Simulation summary

Crystal  Space group  Theory  Remark  Result
trigonal NiAuSb2  No. 164  DFT-r2SCAN  metallic, and in good metals electrons carry most of the heat  Wiedemann–Franz estimate of κe at T = 300 K 56 W/m-K; bulk-to-shear modulus ratio 3.58; P-wave velocity VP 3.73 km s⁻¹; transverse sound velocity 1.68 km s⁻¹; average acoustic velocity 1.90 km s⁻¹; Debye temperature 207 K; minimum lattice thermal conductivity 0.53 W/m-K
Cs2Co3S4  Ibam  DFT-HSE06  -  calculated minimum direct band gap 2.96 eV
SrMgNi  Immm  DFT-r2SCAN  -  resistivity × MFP, worst axis 30.3 ×10⁻¹⁶ Ω m²
monoclinic Hg2ZnCl6  No. 15  r2SCAN+rVV10  -  NN Zn–Cl separation 2.23 Å; NN Hg–Cl separation 2.38 Å
tetragonal Sr2Rh4AgSb3  No. 115  DFT-r2SCAN  -  elastic modulus c11 134 GPa; elastic modulus c12 71.0 GPa; elastic modulus c13 102 GPa; elastic modulus c33 141 GPa; elastic modulus c44 38.2 GPa; elastic modulus c66 24.6 GPa
rhombohedral P2TeS6  No. 146  r2SCAN+rVV10  -  elastic modulus c11 60.0 GPa; elastic modulus c12 27.3 GPa; elastic modulus c13 4.5 GPa; elastic modulus c33 27.2 GPa; elastic modulus c44 6.7 GPa; elastic modulus c14 -0.8 GPa
orthorhombic C2H6AlF4N5  No. 43  r2SCAN+rVV10 shifted to the HSE06 gap  -  index of refraction along a at a wavelength of 589 nm 1.60; real part of the refractive index for E ∥ b at 589 nm 1.66; real part of the refractive index for E ∥ c at 589 nm 1.47
trigonal Ba3Ta2VO9  No. 164  r2SCAN+U  -  in-plane (ab) electron effective mass 0.88 m0; electron effective mass along c 1.6 m0
orthorhombic LaY2Sn7  No. 65  DFT-r2SCAN  -  La-5d N(EF) per eV per La atom 0.38; La-4f N(EF) per eV per La atom 0.12; Y-4d N(EF) per eV per Y atom 0.43; Sn-5s N(EF) per eV per Sn atom 0.050; Sn-5p N(EF) per eV per Sn atom 0.27
V2Ru3Ge  Cmmm  DFT-r2SCAN  -  average V Bader charge 1.14 e; average Ru Bader charge -0.83 e; average Ge Bader charge 0.22 e
orthorhombic Zn(AsF6)F  No. 74  r2SCAN shifted to the HSE06 gap  -  optical absorption edge at 1 μm⁻¹ (direct transitions only) 7.34 eV; calculated blueshift of the absorption onset from the bandgap 1.00 eV; optical absorption edge at 10 μm⁻¹ (direct transitions only) 7.98 eV; direct-transition absorption coefficient α(589 nm) 0.00 per μm; limiting efficiency of a 0.5-micrometre-thick solar cell based on the direct absorption spectrum 0.0 %
La3PdAu2Hg2In  Amm2  DFT-r2SCAN  -  hyperbolic spectral bandwidth Δ(ħω) 0.00 eV; mean imaginary dielectric constant ε₂ due to interband transitions at wavelengths of 800 to 2500 nm 35
orthorhombic FrCuZrS3  No. 63  DFT-r2SCAN  -  hole eff. mass (a direction) 0.34 m0; hole effective mass along the c axis 0.83 m0; m*h,b 35 m0
monoclinic Rb2Na2ThTe4  No. 12  r2SCAN+rVV10  -  calculated energy gap 1.83 eV
triclinic NbV6Mo12  No. 2  DFT-r2SCAN  -  volume 14.9 Å3/atom
orthorhombic La2PdCu5  No. 63  DFT-r2SCAN  -  Im ε_inter at ħω = 3 eV 12; Im ε_inter at ħω = 5 eV 5.8